DFT results

crystal & system & method & remark & result \\
\hline
methylated amorphous SiO2 (a model of SiOCH), with 2.8 Si-CH3 and 1.4 OH per nm² & reaction [C8H17O3P]H* + Ru(EtCp)2 → [C8H17O3P]Ru(EtCp)* + EtCpH (Ru(EtCp)2 = bis(ethylcyclopentadienyl)ruthenium) at a full inhibitor layer of octylphosphonic acid (bound by OctPO3H2 + OH* → PC8H18O3* + H2O; 0.7 per nm²), 1.45 nm² cell, gas at 10 Pa & transition-state theory on HSE06-D3(BJ)//r2SCAN+rVV10 & not checked against measurements; an unconfirmed saddle; one patch of a glass that a learned potential made; the product can fall back, so it assumes a further step that takes 1 s; the separated products may be too high; the slab may have a lower form; with estimated vibrations & log10 of the net rate per site in s⁻¹, ignoring competing reactions (150 °C) -18.5; log10 of the net rate per site in s⁻¹, ignoring competing reactions (250 °C) -14.3; log10 of the net rate per site in s⁻¹, ignoring competing reactions (350 °C) -11.8 \\
pristine W(110) & reaction Hf(NMe2)4 → C8H23HfN4* + H* (by C-H scission; Hf(NMe2)4 = tetrakis(dimethylamido)hafnium) at a full inhibitor layer of butanoic acid (bound by nPrCOOH → C4H7O* + O* + ½ H2; 4.0 per nm²), less one molecule per cell,, 1.48 nm² surface unit cell, gas-phase pressure of 10 Pa & transition-state theory on optB88-vdW//r2SCAN+rVV10 & not checked against measurements; assumes that the H is carried off; with estimated vibrations & log10 of the net rate per site in s⁻¹, ignoring competing reactions (150 °C) 4.1; log10 of the net rate per site in s⁻¹, ignoring competing reactions (250 °C) 3.8; log10 of the net rate per site in s⁻¹, ignoring competing reactions (350 °C) 2.5 \\
amorphous Ta2O5 with 4.7 OH per nm² & reaction O-H* + Ru(PhEt)(Et-chd) → O-Ru(PhEt)(Et-chd·H)* (Ru(PhEt)(Et-chd) = (1-ethyl-1,4-cyclohexadiene)(ethylbenzene)ruthenium), 1.27 nm² cell, gas at 10 Pa & transition-state theory on ωB97M-V//r2SCAN+rVV10 & r2SCAN+rVV10 missed its lab check on sticking probabilities; a lower path may exist; a structure isn't fully relaxed; one patch of a glass that a learned potential made; the path runs on past a lower product; the product can fall back, so it assumes a further step that takes 1 s; the slab has a lower form; with estimated vibrations & log10 of the net rate per site in s⁻¹, ignoring competing reactions (150 °C) -6.8; log10 of the net rate per site in s⁻¹, ignoring competing reactions (250 °C) -6.1; log10 of the net rate per site in s⁻¹, ignoring competing reactions (350 °C) -7.5; log10 of the net rate per site in s⁻¹, ignoring competing reactions (450 °C) -8.6 \\
amorphous Al2O3 with 7.2 OH per nm² & reaction Mo(CO)6 → Mo(CO)5* + CO at a full inhibitor layer of ethanol (bound by EtOH + OH* → C2H5O* + H2O; 5.4 per nm²), less one molecule per cell,, 1.11 nm² cell, gas at 10 Pa & transition-state theory on optB88-vdW//r2SCAN+rVV10 & not checked against measurements; an unconfirmed saddle; one patch of a glass that a learned potential made; the separated products may be too high; the slab has a lower form; with estimated vibrations & log10 of the net rate per site in s⁻¹, ignoring competing reactions (150 °C) -27.8; log10 of the net rate per site in s⁻¹, ignoring competing reactions (250 °C) -22.5; log10 of the net rate per site in s⁻¹, ignoring competing reactions (350 °C) -18.9 \\
amorphous Si$_3$N$_4$ surface with 4.3 NH$_2$ nm⁻² and 4.3 NH nm⁻² & reaction PH2(tBu) → C4H10P* + H* (by P-H scission, with the H going to the surface's N, opening one of the surface's Si-N bonds; PH2(tBu) = (tert-butyl)phosphine), 1.16 nm² surface unit cell, gas-phase pressure of 10 Pa & transition-state theory on r2SCAN+rVV10 & this method missed its lab check on sticking probabilities; its edge-sharing tetrahedra may be unusually reactive; one patch of a glass that a learned potential made; the product can fall back, so it assumes a further step that takes 1 s; the slab has a lower form & log10 of the net rate per site in s⁻¹, ignoring competing reactions (150 °C) -18.9; log10 of the net rate per site in s⁻¹, ignoring competing reactions (250 °C) -17.9; log10 of the net rate per site in s⁻¹, ignoring competing reactions (350 °C) -17.2; log10 of the net rate per site in s⁻¹, ignoring competing reactions (450 °C) -16.7 \\
bare Ru(0001) & reaction HfCp(NMe2)3 → Hf(C5H5)(NMe2)2* + NMe2* (HfCp(NMe2)3 = (cyclopentadienyl)tris(dimethylamido)hafnium) at a full inhibitor layer of acetic acid (bound by AcOH → C2H3O2* + ½ H2; 7.6 per nm²), less one molecule per cell,, 1.57 nm² cell, gas at 10 Pa & transition-state theory on rev-vdW-DF2//r2SCAN+rVV10 & not checked against measurements; from a constrained structure, not a true saddle; the final products' energy is unknown; with estimated vibrations & log10 of the net rate per site in s⁻¹, ignoring competing reactions (150 °C) -53.0; log10 of the net rate per site in s⁻¹, ignoring competing reactions (250 °C) -44.2; log10 of the net rate per site in s⁻¹, ignoring competing reactions (350 °C) -38.2 \\
bare TiN(100) & reaction MoCl5 → MoCl4* + Cl* at a full inhibitor layer of 1,2,4-triazole (bound by triazole → C2H2N3* + ½ H2; 5.6 per nm²), less one molecule per cell,, 1.78 nm² cell, gas at 10 Pa & transition-state theory on r2SCAN+rVV10 & not checked against measurements; from a constrained structure, not a true saddle; the product can fall back, so it assumes a further step that takes 1 s; with estimated vibrations & log10 of the net rate per site in s⁻¹, ignoring competing reactions (250 °C) 4.1; log10 of the net rate per site in s⁻¹, ignoring competing reactions (400 °C) 4.1; log10 of the net rate per site in s⁻¹, ignoring competing reactions (550 °C) 2.2 \\
pristine Mo(110) & reaction Hf(NMe2)4 → Hf(NMe2)3* + NMe2* (Hf(NMe2)4 = tetrakis(dimethylamido)hafnium) at a full inhibitor layer of aniline (bound by aniline → C6H6N* + ½ H2; 2.6 per nm²), 1.54 nm² surface unit cell, gas-phase pressure of 10 Pa & transition-state theory on optB88-vdW//r2SCAN+rVV10 & not checked against measurements; from a constrained structure, not a true saddle; the final products' energy is unknown; with estimated vibrations & log10 of the net rate per site in s⁻¹, ignoring competing reactions (150 °C) -32.7; log10 of the net rate per site in s⁻¹, ignoring competing reactions (250 °C) -27.6; log10 of the net rate per site in s⁻¹, ignoring competing reactions (350 °C) -24.2 \\
amorphous HfO2 with 6.7 OH per nm² & reaction [C2H5O]* + HfCl4 → Cl* + [C2H5O]HfCl3 at a full inhibitor layer of ethanol (bound by EtOH + OH* → C2H5O* + H2O; 5.9 per nm²), less one molecule per cell,, 1.19 nm² cell, gas at 10 Pa & transition-state theory on ωB97M-V//r2SCAN+rVV10 & not checked against measurements; from a constrained structure, not a true saddle; in the adsorbed product the ligand only bridges to the surface; one patch of a glass that a learned potential made; the separated products may be too high; the top may be a constrained point on the way into the layer; with estimated vibrations & log10 of the net rate per site in s⁻¹, ignoring competing reactions (150 °C) 4.1; log10 of the net rate per site in s⁻¹, ignoring competing reactions (250 °C) 3.7; log10 of the net rate per site in s⁻¹, ignoring competing reactions (350 °C) 3.1 \\
pristine Cu(111) & reaction Ru(EtCp)2 → Ru(EtCp)* + EtCp* (Ru(EtCp)2 = bis(ethylcyclopentadienyl)ruthenium) at a full inhibitor layer of 1-octanethiol (bound by OctSH → C8H17S* + ½ H2; 6.1 per nm²), 1.48 nm² surface unit cell, gas-phase pressure of 10 Pa & transition-state theory on r2SCAN+rVV10 & not checked against measurements; from a constrained structure, not a true saddle; the final products' energy is unknown; the inhibitors move aside, over an unknown barrier; with estimated vibrations & log10 of the net rate per site in s⁻¹, ignoring competing reactions (150 °C) -145.1; log10 of the net rate per site in s⁻¹, ignoring competing reactions (250 °C) -117.5; log10 of the net rate per site in s⁻¹, ignoring competing reactions (350 °C) -98.7 \\